We ran DFT-r2SCAN on GaMg₃Sr₂ (R-3m) (remark: metallic, and in good metals electrons carry most of the heat) and found that its ratio of bulk modulus to shear modulus is 1.49, its longitudinal elastic wave velocity (v_l) is 4.35 km/s, its transverse sound velocity is 2.59 km/s, its average elastic wave velocity v_m is 2.87 km/s, its Debye temperature T_D is 279 K and its κ_min is 0.57 W/mK. We ran r²SCAN+U on Ni3PoO6 (R3) and found that its average QTAIM charge of Ni is 1.36 e, its average QTAIM charge of Po is 2.87 e and its average QTAIM charge of O is -1.16 e.